Simulation summary

r²SCAN gives InCrFBr2 [P4/mmm] a near-Fermi-level density of states (DOS, window half-width ≈ 0.4 eV) of 0.144 states/eV per atom, a spin polarisation in the vicinity of the Fermi level of 99.73 % and a highest spin magnetic moment among all atomic sites of 3.768 Bohr magnetons. vdW-DF predicts that ZrRu2SiGe [P4/mmm] (1 + 1 superlattice) (remark: doubtful: the k-mesh, or the interpolation on it, may be too coarse) has a near-Fermi-level density of states (DOS, window half-width ≈ 0.4 eV) of 0.474 states/eV per atom. WC gives HfNbCSe [P-6m2] a near-Fermi-level density of states (DOS, window half-width ≈ 0.4 eV) of 0.364 states/eV per atom. GGA-PBEsol predicts that Rh3Fe [P63/mmc] has a near-Fermi-level density of states (DOS, window half-width ≈ 0.4 eV) of 1.286 states/eV per atom, a spin polarisation in the vicinity of the Fermi level of 33.12 % and a highest spin magnetic moment among all atomic sites of 2.744 Bohr magnetons. GGA-PBEsol gives monoclinic TaCuNiPd [#11] (superlattice with 1/1 periodicity) a near-Fermi-level density of states (DOS, window half-width ≈ 0.4 eV) of 0.573 states/eV per atom. AM05 predicts that SrNiCuGe [P63mc] has a near-Fermi-level density of states (DOS, window half-width ≈ 0.4 eV) of 0.490 states/eV per atom. LDA gives orthorhombic Hf₂Ti₂PdCu [#65] (superlattice with 1/1 periodicity) a near-Fermi-level density of states (DOS, window half-width ≈ 0.4 eV) of 0.730 states/eV per atom. PBEsol+SOC predicts that tetragonal Sc₄Co₃Ga [#123] has a near-Fermi-level density of states (DOS, window half-width ≈ 0.4 eV) of 0.542 states/eV per atom, a highest spin magnetic moment among all atomic sites of 0.501 Bohr magnetons and a largest single-atom μ_orb (magnitude) of 0.025 Bohr magnetons. GGA-PBEsol predicts that orthorhombic SrCaPd₄Al₂ [#25] (superlattice with 1/1 periodicity) has a near-Fermi-level density of states (DOS, window half-width ≈ 0.4 eV) of 0.381 states/eV per atom. GGA-PBEsol predicts that tetragonal La₄MgAgPb₂ [#123] (superlattice with 1/1 periodicity) has a near-Fermi-level density of states (DOS, window half-width ≈ 0.4 eV) of 0.876 states/eV per atom, an arithmetic mean of the Voigt and Reuss shear moduli of 16.79 GPa, a modulus of elasticity (Hill average) of 45.44 GPa, a ν (Hill average) of 0.353, a polycrystalline longitudinal sound velocity of 3.086 km/s and a speed of sound (shear waves, polycrystal) of 1.469 km/s. HSE06 predicts that FeCoZnSi [P4/mmm] (1 + 1 superlattice) has a near-Fermi-level density of states (DOS, window half-width ≈ 0.4 eV) of 0.270 states/eV per atom. GGA-PBEsol predicts that orthorhombic NbCoSi [#62] has a near-Fermi-level density of states (DOS, window half-width ≈ 0.4 eV) of 0.536 states/eV per atom. TM predicts that orthorhombic V₂Ru₂CoNiPt₂ [#47] (superlattice with 2/2 periodicity) has a near-Fermi-level density of states (DOS, window half-width ≈ 0.4 eV) of 0.875 states/eV per atom. GGA-PBEsol predicts that orthorhombic ZrTaSiGe₃ [#25] (superlattice with 2/2 periodicity) has a near-Fermi-level density of states (DOS, window half-width ≈ 0.4 eV) of 0.529 states/eV per atom. optPBE-vdW predicts that Zr2PdPtCu2In2 [P-4m2] (1 + 1 superlattice) has a near-Fermi-level density of states (DOS, window half-width ≈ 0.4 eV) of 0.452 states/eV per atom. HSE06 predicts that monoclinic RaN₂ [#15] has a near-Fermi-level density of states (DOS, window half-width ≈ 0.4 eV) of 0.383 states/eV per atom. r²SCAN gives B2 NiMn [#221] a near-Fermi-level density of states (DOS, window half-width ≈ 0.4 eV) of 0.488 states/eV per atom, a spin polarisation in the vicinity of the Fermi level of -37.01 % and a highest spin magnetic moment among all atomic sites of 3.861 Bohr magnetons. GGA-PBEsol predicts that orthorhombic TaMoCoRh [#47] has a near-Fermi-level density of states (DOS, window half-width ≈ 0.4 eV) of 0.898 states/eV per atom, an arithmetic mean of the Voigt and Reuss shear moduli of 102.3 GPa, a modulus of elasticity (Hill average) of 272.2 GPa, a maximum zone-centre vibrational frequency of the computational cell of 251.1 cm^-1, a ν (Hill average) of 0.331 and a polycrystalline longitudinal sound velocity of 5.569 km/s. GGA-PBEsol gives tetragonal NiPdSi [#129] a near-Fermi-level density of states (DOS, window half-width ≈ 0.4 eV) of 0.179 states/eV per atom. optB88-vdW predicts that cubic TiRhNi₄ [#216] has a near-Fermi-level density of states (DOS, window half-width ≈ 0.4 eV) of 1.472 states/eV per atom. LDA gives orthorhombic SrNiRuSiGe [#44] (superlattice with 1/1 periodicity) a near-Fermi-level density of states (DOS, window half-width ≈ 0.4 eV) of 0.454 states/eV per atom. OFR2 predicts that Nb3V3Ru2 [C2/m] (2 + 2 superlattice) has a near-Fermi-level density of states (DOS, window half-width ≈ 0.4 eV) of 0.718 states/eV per atom. LDA predicts that orthorhombic WCo [#51] has a near-Fermi-level density of states (DOS, window half-width ≈ 0.4 eV) of 0.911 states/eV per atom. SG4 predicts that monoclinic Ti₈CoIr [#11] (superlattice with 2/2 periodicity) has a near-Fermi-level density of states (DOS, window half-width ≈ 0.4 eV) of 1.269 states/eV per atom.